r²SCAN, of the electrons alone, at long wavelengths gives lanthanum silver tantalum oxide (LaAgTa2O7) (No. 119) a refraction index of 2.085 and a birefringence Δn of 0.029. r²SCAN, of the electrons alone gives Al2TeO6 (P42/mnm) a refraction index of 1.882 and a birefringence Δn of 0.070. Experimentally, WO3 (P21/c) has a refractive index of 2.5 (single crystal, 298 K, mean of principal indices, modified Chaulnes method) and a size of the birefringence of 0.42 (single crystal, 298 K, maximum birefringence, modified Chaulnes method). r²SCAN, of the electrons alone, at long wavelengths predicts that tungstia (No. 221) has a refraction index of 2.800 and a birefringence Δn of 0.000. r²SCAN, of the electrons alone, at long wavelengths gives potassium barium iridium hydride (KBaIrH6) (No. 216) a refraction index of 1.826 and a birefringence Δn of 0.000. r²SCAN, of the electrons alone, at long wavelengths predicts that NaAsTe2 (R-3m) has a refraction index of 4.090 and a birefringence Δn of 1.873. r²SCAN, of the electrons alone, at long wavelengths predicts that holmium titanium oxide (Ho2TiO5) (No. 62) has a refraction index of 2.039 and a birefringence Δn of 0.038. r²SCAN, of the electrons alone, at long wavelengths gives Bi2HgSe2Cl4 (Pnnm) a refraction index of 2.484 and a birefringence Δn of 0.308. PBEsol, of the electrons alone, at long wavelengths predicts that Rb4Sr2Sb2O (No. 139) has a refraction index of 2.760 and a birefringence Δn of 0.314. r²SCAN, of the electrons alone, at long wavelengths predicts that potassium metastannate (No. 36) has a refraction index of 1.713 and a birefringence Δn of 0.123. r²SCAN, of the electrons alone gives bismuth gallium oxide (BiGaO3) (No. 161) a refraction index of 2.349 and a birefringence Δn of 0.066. r²SCAN, of the electrons alone, at long wavelengths gives barium scandium oxide (Ba2Sc2O5) (No. 55) a refraction index of 2.030 and a birefringence Δn of 0.023. r²SCAN, of the electrons alone gives Li2(N3)Cl (No. 12) a refraction index of 1.646 and a birefringence Δn of 0.315. PBEsol, of the electrons alone, at long wavelengths gives erbium scandium oxide (Er5Sc11O24) (No. 2) a refraction index of 2.115 and a birefringence Δn of 0.014. r²SCAN, of the electrons alone, at long wavelengths predicts that potassium aluminium tetrafluoride (No. 62) has a refraction index of 1.343 and a birefringence Δn of 0.012. r²SCAN, of the electrons alone, at long wavelengths predicts that Na3Sm2(BO3)3 (No. 8) has a refraction index of 1.734 and a birefringence Δn of 0.036. r²SCAN, of the electrons alone, at long wavelengths gives KGe3NbO9 (No. 188) a refraction index of 1.769 and a birefringence Δn of 0.113. r²SCAN, of the electrons alone, at long wavelengths predicts that lithium barium chloride (LiBaCl3) (No. 140) has a refraction index of 1.760 and a birefringence Δn of 0.039. As measured, MgF2 (P42/mnm) has a refractive index of 1.378 (at 1000 nm, Kodak Irtran 1) and a size of the birefringence of 0.012 (single crystal, green light, optically positive). r²SCAN, of the electrons alone, at long wavelengths predicts that magnesium difluoride (No. 12) has a refraction index of 1.330 and a birefringence Δn of 0.026. r²SCAN, of the electrons alone, at long wavelengths gives TlLuZrF10 (P21) a refraction index of 1.498 and a birefringence Δn of 0.008. r²SCAN, of the electrons alone, at long wavelengths gives LiCN2H (No. 146) a refraction index of 1.715 and a birefringence Δn of 0.337. r²SCAN, of the electrons alone, at long wavelengths predicts that lithium scandium zinc phosphide (LiScZnP2) (No. 156) has a refraction index of 3.650 and a birefringence Δn of 0.025. r²SCAN, of the electrons alone, at long wavelengths predicts that calcium phosphorofluoridate (No. 12) has a refraction index of 1.572 and a birefringence Δn of 0.037. r²SCAN, of the electrons alone, at long wavelengths predicts that radium strontium hafnium oxide (Ra2SrHf3O9) (No. 194) has a refraction index of 2.031 and a birefringence Δn of 0.008. r²SCAN, of the electrons alone gives Cu2CoRhO4 (C2/m) a refraction index of 3.208 and a birefringence Δn of 0.305. r²SCAN, of the electrons alone, at long wavelengths predicts that zirconium selenite (No. 4) has a refraction index of 1.871 and a birefringence Δn of 0.244. r²SCAN, of the electrons alone, at long wavelengths predicts that yttrium silver sulfide (YAgS2) (No. 227) has a refraction index of 2.581 and a birefringence Δn of 0.000. r²SCAN, of the electrons alone, at long wavelengths gives cesium yttrium tungsten oxide (Cs2Y2W3O13) (No. 15) a refraction index of 1.667 and a birefringence Δn of 0.081. r²SCAN, of the electrons alone, at long wavelengths gives Na2ZnGeO4 (Pc) a refraction index of 1.697 and a birefringence Δn of 0.025. r²SCAN, of the electrons alone, at long wavelengths predicts that Ca3AsN (No. 62) has a refraction index of 2.718 and a birefringence Δn of 0.008. r²SCAN, of the electrons alone, at long wavelengths predicts that sodium thorium antimonide (Na2ThSb2) (No. 164) has a refraction index of 3.200 and a birefringence Δn of 0.702. r²SCAN, of the electrons alone, at long wavelengths gives ThHf(CN2)N2 (No. 63) a refraction index of 2.469 and a birefringence Δn of 0.665. PBEsol, of the electrons alone, at long wavelengths gives Rb2Na3(CN2)2(N3) (Fmmm) a refraction index of 1.699 and a birefringence Δn of 0.092.